First-principles data

crystal; system; functional; remark; result
the reaction Al(CH3)3* → Al(CH3)2* + CH3* on Al-terminated RuAl(100) precovered with 1.9 tmm per nm²; 1.07 nm² cell, tmm: trimethylenemethane; rev-vdW-DF2; -; "Al-C separation at the saddle point for the dissociating bond 3.77 Å; imaginary frequency of the transition state (magnitude, rigid slab) 80 1/cm; ZPE correction to the forward barrier -0.01 eV"
the reaction Al(C2H5)3I* + Cu* → Al(C2H5)2I* + Cu(C2H5)* on Al-terminated θ-CuAl2(001); -; rev-vdW-DF2; "the saddle is only one stage's, and another may be higher; DFT didn't follow the whole path; further bonds break past the saddle"; "Al-C separation at the saddle point for the dissociating bond 2.94 Å; C-Cu bond length in the transition state (forming bond) 2.01 Å; imaginary frequency of the transition state (magnitude, rigid slab) 67 1/cm; q_Bader(ads) at the TS -1.30 e; ZPE correction to the forward barrier 0.00 eV"
the reaction Al(CH3)3I* + ScI2* → Al(CH3)2I* + Sc(CH3)I2* on Al/Sc-terminated Al3Sc(111); -; rev-vdW-DF2; "the saddle is only one stage's, and another may be higher; DFT didn't follow the whole path"; "Al-C separation at the saddle point for the dissociating bond 3.22 Å; C-Sc bond length in the transition state (forming bond) 2.28 Å; imaginary frequency of the transition state (magnitude, rigid slab) 64 1/cm; q_Bader(ads) at the TS -0.53 e; ZPE correction to the forward barrier -0.04 eV"
Al(CH₃)₃Cl* + TaCl₄* → Al(CH₃)₂Cl* + Ta(CH₃)Cl₄* step on the (110) surface of Al₃Ta with Al termination; -; rev-vdW-DF2; -; "Al-C separation at the saddle point for the dissociating bond 2.53 Å; C-Ta bond length in the transition state (forming bond) 3.00 Å; imaginary frequency of the transition state (magnitude, rigid slab) 54 1/cm; q_Bader(ads) at the TS -2.24 e; ZPE correction to the forward barrier 0.03 eV"
AlH₂(CH₂CHCH₂)* → AlH₂* + CH₂CHCH₂* on Al/Co-terminated CoAl(110); -; rev-vdW-DF2; -; "Al-C separation at the saddle point for the dissociating bond 2.71 Å; imaginary frequency of the transition state (magnitude, rigid slab) 144 1/cm; q_Bader(ads) at the TS -0.30 e; ZPE correction to the forward barrier -0.02 eV"
*Al(C₂H₅) → *Al + *C₂H₅ on NiAl(110), Al/Ni-terminated; -; rev-vdW-DF2; -; "Al-C separation at the saddle point for the dissociating bond 3.06 Å; imaginary frequency of the transition state (magnitude, rigid slab) 33 1/cm; q_Bader(ads) at the TS 0.05 e; ZPE correction to the forward barrier -0.05 eV"
Al(CH₂CHCH₂)(C₂H₅)* → Al(CH₂CHCH₂)* + C₂H₅* on Al/Rh-terminated RhAl(110); -; rev-vdW-DF2; the path may not begin at the reactant's pose; "Al-C separation at the saddle point for the dissociating bond 2.64 Å; imaginary frequency of the transition state (magnitude, rigid slab) 149 1/cm; q_Bader(ads) at the TS 0.41 e; ZPE correction to the forward barrier -0.09 eV"
the reaction Al(C2H5)3Cl* + Ti(N(CH3)2)2Cl* → Ti(N(CH3)2)2(C2H5)Cl* + Al(C2H5)2Cl* on Al-terminated γ-TiAl(110); -; rev-vdW-DF2; DFT didn't follow the whole path; "Al-C separation at the saddle point for the dissociating bond 2.20 Å; C-Ti bond length in the transition state (forming bond) 3.98 Å; imaginary frequency of the transition state (magnitude, rigid slab) 334 1/cm; q_Bader(ads) at the TS -1.31 e; ZPE correction to the forward barrier -0.02 eV"